First-principles data

## tetragonal Sc2TeSe (P4/mmm)
DFT-HSE06 results
remark: doubtful: it includes the strain energy of another functional's geometry
energy of mixing from ScSe and ScTe in the Fm-3m structure: 68.06 meV/atom

## monoclinic Rb2OsF2Cl4 (C2/m), neutral missing Cl atom, 36-atom cell
r2SCAN+D3(BJ)-ATM results
remark: doubtful: the run may have ended in a false, metastable or unconverged electronic or spin state
net spin moment of the cell: 7 μB
largest spin moment on one atom: 1.132 μB

## Zr2IrZn (P21/m), (100) surface, 10.1 Å film
SG4 results
work function: 4.12 eV

## monoclinic NaSeAsS (Cc), neutral missing As atom, 32-atom cell, from the pure elements
SevenNet-l3i5 (machine-learned potential) results
defect formation energy: 1.24 eV

## tetragonal LaVNiP2 (I-4m2), Ca incorporated on the La sublattice, 1 in 5
DFT-PBEsol results
substitution energy: 0.67 eV

## tetragonal Mn4IrCoSi2 (P-4m2), Pt incorporated on the Ir sublattice, 1 in 4
PBEsol+DMFT results
largest lasting moment of a d shell in the paramagnet: 2.858 μB
largest instantaneous moment of a d shell: 3.160 μB

## Hf2MnB2 (P4/mbm)
HSEsol results
density of states within about 0.4 eV of the Fermi level: 0.258 states/eV per atom

## NpCl4 (I41/amd)
DFT-HSE06 results
remark: doubtful
theoretical band gap: 2.43 eV